Simulation summary

At the CCSD(T)//ωB97X-D3(BJ) level, the gas-phase dissociation LaH(OMe)2 → LaH(OMe) + OCH3 (remark: not checked against measurements) shows a bond dissociation energy at 0 K of 4.84 eV.
At the optB88-vdW//rev-vdW-DF2 level, the reaction chain-C6* → CCCCC* + C* on Al-terminated γ-TiAl(110) (chain-C6: a chain of bare carbon atoms) (remark: the same calculation in rev-vdW-DF2 missed its lab check; the surface itself rearranges; a much lower path may exist) shows an activation barrier from the adsorbed reactant of 1.41 eV.
According to rev-vdW-DF2, a single As-for-Si substitution 3.0 Å under the mixed Co–Si termination of CoSi(100) has a height of As above the clean surface's top atoms of -2.94 Å, a displacement of As from the lattice site of 0.04 Å, a distance from As to the nearest Co of 2.31 Å, a distance from As to the nearest Si of 2.76 Å, a Bader charge of As of -0.09 e and a largest displacement of a host atom of 0.15 Å.
At the scalar-relativistic CCSD(T) level, an isolated Be⁰–Cs⁰ atom pair (lowest electronic state found, head-on collision, vs. center-of-mass energy) (remark: not checked against measurements) shows a distance of closest approach (at 1000 eV) of 0.3842 Å and a distance of closest approach (at 3000 eV) of 0.238 Å.
According to HSE06 on r2SCAN geometries, GaAs (F-43m) at a substitutional Ge doping level of 6.9×10²⁰ cm⁻³ (Ga-site dopant fraction x = 3.12%) (periodically repeated neutral dopants, lattice constants fixed at the undoped r2SCAN values, no SOC) (remark: this method missed its lab check) has a rise of the absorption edge (undoped host with as many electrons in rigid bands) of 0.795 eV, an optical effective mass (undoped host with as many electrons in rigid bands) of 0.196 m_e and a unscreened plasma energy (undoped host with as many electrons in rigid bands) of 2.20 eV.
At the r2SCAN+rVV10 level, one ruthenium atom on an unsupported 1T-HfS2 monolayer with two sulfur vacancies, one on each side, at the closest possible distance (remark: this method missed its lab check) shows a binding energy (at its deepest site, against the free atom, positive if bound) of 6.56 eV, an energy relative to the free atom (at the transition state for passing through) of -4.90 eV, an energy relative to bulk Ru (at its deepest site) of 0.11 eV, an energy relative to bulk Ru (at the transition state for passing through) of 1.77 eV, an energy relative to an adatom on the pristine sheet (at its deepest site) of -2.03 eV and an energy relative to an adatom on the pristine sheet (at the transition state for passing through) of -0.37 eV.
According to HSE06 on r2SCAN geometries, an O atom (bonded to 2 In and 1 Ga at 1.84 to 2.14 Å) in amorphous oxide with a metal composition of In:Ga:Zn = 5:1:6 (quenched sample no. 4, free of defects) (remark: such values missed their lab check; a learned potential made the glass) has a quadrupole coupling C_Q of ¹⁷O of 5.01 MHz.
According to r2SCAN ΔSCF on r2SCAN+rVV10 geometries, a C atom (bonded to 2 C and O) of intact adsorbed acetylacetone (enol) on Ge(100)-p(2×2) (clean, buckled dimers) (coverage 0.78 × 10¹⁴ cm⁻²) (remark: not checked against measurements; less sure, as electrons probably drifted into a level that the hole pulls down) has a core-level C 1s binding-energy shift (relative to C bonded to O and 2 C in gaseous Hacac, 1.25, 1.43 and 1.50 Å from its heavy neighbours) of -2.52 eV and a final-state (screening) part of the C 1s shift (relative to C bonded to O and 2 C in gaseous Hacac, 1.25, 1.43 and 1.50 Å from its heavy neighbours) of -2.27 eV.
According to ωB97M-V//ωB97X-D3(BJ), gaseous ZnCl(StBu) (name: (tert-butanethiolato)chlorozinc) (remark: not checked against measurements) has a vertical ionization energy of 8.98 eV, an adiabatic ionization energy of 8.82 eV, an adiabatic electron affinity of 0.83 eV and an anion vertical detachment energy of 1.93 eV.
At the optB88-vdW//rev-vdW-DF2 level, the reaction NH2N* → NH2* + N* on Ir(111) (remark: not checked against measurements) shows a reaction energy (each species adsorbed separately) of -1.02 eV.
At the r²SCAN level, an O atom (bonded to 2 In and 1 Ga; 3.06 Å from the defect) at an O vacancy holding one H (charge -1; as H on metal; the missing O was bonded to 2 In and 2 Ga; nearest metals Ga at 2.0 Å, In at 2.1 Å, In at 2.2 Å, Ga at 2.2 Å and In at 3.5 Å) in amorphous oxide with a metal composition of In:Ga:Zn = 3:2:1 (remark: such values missed their lab check; a learned potential made the glass; metals trap two of the electrons, and in HSE06 such forms are almost never as stable as charge +1) shows a quadrupole coupling C_Q of ¹⁷O of 5.56 MHz and a field-gradient asymmetry η of 0.19.
According to LAK on r2SCAN geometries, an O atom (bonded to 2 In and 1 Ga; 3.93 Å from the defect) at interstitial H (charge -1; as H on metal; nearest metals Ga at 1.6 Å, Zn at 2.0 Å, Ga at 2.6 Å, Zn at 3.1 Å and In at 3.2 Å) in amorphous InGaZnO4 of low density (5.53 g/cm³) (remark: such values missed their lab check; a learned potential made the glass; usually not the lowest form at this charge) has a quadrupole coupling C_Q of ¹⁷O of 4.58 MHz.
According to r2SCAN-D4//ωB97X-D3(BJ), the gas-phase dissociative ionization e⁻ + Hdmap → (CH3)2NCH2C(CH3)OH⁺ (rearranged) + H + 2 e⁻ (parent molecule: 1-dimethylamino-2-propanol) has a thermochemical threshold energy at 0 K of 8.66 eV.
At the ωB97M-V//ωB97X-D3(BJ) level, dissociative electron attachment to gas-phase IrFCl2 yielding Cl⁻ and IrFCl (remark: not checked against measurements) shows a thermochemical threshold energy at 0 K of -1.17 eV.
At the r2SCAN+rVV10 level, F2 adsorbed on Si(110)-(1×1)-H with monolayer H termination of the top Si atoms (coverage 0.80 per nm², reacted: split into 2 × F (on Si), 1 F-F bond opened) shows a shortest bond from adsorbate F to surface Si of 1.60 Å.
According to PBE0-D3(BJ)//ωB97X-D3(BJ), the gas-phase dissociative electron attachment e⁻ + AlMe3 → AlMe2⁻ + CH3 (remark: not checked against measurements) has a thermochemical threshold energy at 0 K of 2.61 eV.